* antiperovskite SnCo3N: r²SCAN max. atomic moment 1.14 Bohr magnetons, volume magnetization μ_0M 0.74 T, absolute DOS spin polarization at E_F 14 %, energy gain of the FM state over the most stable alternative spin configuration 34 meV per magnetic atom
* CaO in P63/mmc, temperature: 300, bands: hse06, carriers: holes, doping: 19: AMSET (r²SCAN's bands fitted to HSE06's, with spin-orbit coupling) S (AMSET, p = 10¹⁹ cm⁻³, T = 300 K) 277 μV/K
* Pt4SiH2 in I4/mmm: r²SCAN V/N 12 Å^3/atom
* SrMg2As2 in P-3m1, start: r²SCAN: GW (G₀W₀@r²SCAN) theoretical electronic band gap 2.4 eV
* SrO in P63/mmc: r²SCAN low-frequency dielectric constant 15 [lab value: SrO (Fm-3m): static permittivity 13]
* MgScB in P-3m1: r²SCAN D_calc 2.66 g/cm^3, E_compound − E_competing phases 21 meV per atom, E_coh 4.42 eV/atom, N(E_F) 0.66 per eV per atom
* B8 AlAs: isotropic Eliashberg theory in PBEsol isotropic Eliashberg T_c 0.4 K
* Ir5NiHfSc in P4/mmm, element: Ni: r²SCAN, with a core hole average Ni 2p3/2 binding energy (core-hole method) 852.11 eV, range of Ni 2p3/2 core-level binding energies across sites 0.00 eV
* Ga2ZnSe4 in C2/m: HSE06+D3 V/N 22 Å^3/atom
* Na5Li2Hg in P4/mmm: r²SCAN, from the optical spectrum Drude plasma frequency 5.62 eV
* Ta2SrCl12 in I-42d: r²SCAN+rVV10 D_calc 3.08 g/cm^3, E_compound − E_competing phases 40 meV per atom, E_coh 4.16 eV/atom
* VNaO2F2 in P21: r²SCAN magnetic moment per atom 0.0 μB/atom
* Pb2Si3O8 in I-43m: r²SCAN (remark: without LO-TO splitting) highest phonon wavenumber at q = 0 (without LO–TO splitting) 1183 cm-1
* NiMgTbH4 in P213: r²SCAN (remark: 4f moments left out) magnetic moment per atom 0.0 μB/atom
* K2PbSnO3 in R3: r²SCAN E_f -1.5 eV/atom
* Ba2BiNbO6 in R-3: r²SCAN V/N 16 Å^3/atom
* Tl2Se2Br in I4/mmm: r²SCAN+rVV10, from the optical spectrum Drude plasma frequency 5.68 eV
* NaBi in P4/mmm: r²SCAN+rVV10 V/N 28 Å^3/atom
* UCu4O5 in I4/m: r²SCAN+U (remark: the magnetic order is undecided) max. atomic moment 0.93 Bohr magnetons, volume magnetization μ_0M 0.00 T, absolute DOS spin polarization at E_F 0.0 %, energy gain of the FM state over the most stable alternative spin configuration -2 meV per magnetic atom
* Zr3NiO in Cmcm: r²SCAN magnetic moment per atom 0.0 μB/atom
* Ga2ZnP3H3Se in Cmc21: r²SCAN D_calc 3.57 g/cm^3, E_compound − E_competing phases 47 meV per atom, E_coh 3.03 eV/atom
* CoCuLi2O4 in P2/m, no spin: r²SCAN+U D_calc 4.92 g/cm^3, N(E_F) 0.353 per eV per atom
* InYCaTe3 in Imm2: PBE V/N 33 Å^3/atom
* BiPb2KTe in R3m: r²SCAN+rVV10 theoretical minimum vertical gap between the valence and conduction bands 0.41 eV
* Cs2RbK(O2)2 in P-6m2: HSE06 theoretical minimum vertical gap between the valence and conduction bands 3.47 eV
* ReLa2C2 in Pnma: PBEsol magnetic moment per atom 0.0 μB/atom
* Cr2Se2IBr in Ama2: r²SCAN+rVV10 effective hole mass m_h* along the direction of largest mass 8.78 m₀, energy separation to the next band at the valence band maximum 0.46 eV, minimum CB to CB+1 separation ΔE_min around the CBM 0.08 eV, smallest energy separation to the next band among states near the valence band maximum 0.14 eV
* SbSI in C2/m, gap: own, wavelength: 589, thickness: 500: r²SCAN+D4 optical birefringence at 589 nm 1.386
* Al2ZnNb in I-4m2: r²SCAN E_f -0.3 eV/atom
* AuKCl3 in C2/m: r²SCAN+rVV10 with independent particles and HSE06's gap (remark: on HSE06's gap) photovoltaic efficiency limit for an absorber thickness of 30 nm 20.6 %, absorption coefficient at 589 nm 39.38 per μm
* Ga2SiO5 in P21/m: r²SCAN ion-clamped dielectric constant 2.98, lowest optical phonon frequency at Γ 135 cm-1, wavenumber of the highest vibrational mode at the Brillouin zone center with TO–LO splitting 1223 cm-1
* AlHS2 in Cc: LDA TD-DFT optical penetration depth δ_p at λ = 30.4 nm 375.5 nm, TD-DFT optical penetration depth δ_p at λ = 58.4 nm 22.8 nm, TD-DFT reflectivity R at λ = 30.4 nm 0.18 %, TD-DFT reflectivity R at λ = 58.4 nm 6.8 %, optical penetration depth at 30.4 nm divided by that at 58.4 nm 16.4